DFT results

## iron (Fe) (space group No. 225), (111) surface plane, t_film = 7.9 Å
PBE results
remark: doubtful: it includes the strain energy of another functional's geometry
surface energy: 2.77 J m⁻²
measured: Fe (α (bcc), Im-3m): mean surface energy = 2.2 J/m²

## yttrium(III) oxide (Y₂O₃), thin (100)-oriented layer, slab thickness of about 11 Å
PBEsol results
lattice constant a: 3.471 Å
unit cell dimension b: 8.558 Å
nearest-neighbor distance averaged over all atoms: 2.210 Å
separation of the outermost nuclei along the surface normal: 10.28 Å

## Ba3 O9 Ti2 Zr1 (space group No. 35), substitutional nitrogen impurity at the oxygen site (next to 2 Ti), on 1 of 18 sublattice sites
PBEsol results
energy of substitution: 5.10 eV

## clinopyroxene MgGeO3 (space group C2/c)
PBEsol results
formation enthalpy: -2.22 eV/atom
measured: MgGeO3 (phase not stated): formation enthalpy = -1208.3 kJ/mol (298 K)

## Sn2Ge2H, sheet
PBE+D3(BJ) results
electronic density of states near the Fermi level (within about 0.2 eV): 0.021 states/eV per atom

## dititanium carbide (Ti₂C) (space group No. 141), substitutional nitrogen impurity at the carbon site, on 1 of 8 sublattice sites
RPBE results
electronic density of states near the Fermi level (within about 0.4 eV): 0.523 states/eV per atom

## CdHgZnS3 (space group P3m1), (11-20) surface, 4.0 Å film
PBE results
ionization potential: 5.93 eV

## InGa2As3 (space group P1), neutral Ga vacancy (site 3 of 4), 24-atom cell, from the pure elements
LDA results
remark: doubtful
formation energy E_f: 3.00 eV

## Al2 Br1 P1, 2D form
PBEsol+SOC results
calculated band-gap energy: 0.45 eV

## B4N3P (space group Cm)
PBEsol results
cell volume per atom: 7.3 Å³ per atom

## Ge1 Si5 (space group No. 44)
PBE results
lattice constant a: 3.896 Å
unit cell dimension b: 11.69 Å
unit-cell parameter c: 5.509 Å

## Pt3 S1 Se5 (space group No. 8), substitutional phosphorus impurity at the selenium site (site 5 of 5), on 1 of 15 sublattice sites
rev-vdW-DF2 results
electronic density of states near the Fermi level (within about 0.4 eV): 0.261 states/eV per atom

## Al2 La1 O6 Y1 (space group No. 155), substitutional zirconium impurity at the yttrium site, on 1 of 4 sublattice sites
MACE-MPA-0 (machine-learned potential) results
energy of substitution: 1.99 eV

## ordered AlSe₀.₅S₀.₅ (space group No. 164), 2D form, 3-layer slab
RPBE+D3 results
remark: doubtful
ionization potential: 5.31 eV

## Ge2 Se1 Sn1 Te2 (space group No. 156)
PBE results
calculated band-gap energy: 0.50 eV

## Hf1 S2 Se2 Zr1 (space group No. 8), 2D form, 2-layer slab
HSE06@PBE results
calculated band-gap energy: 1.36 eV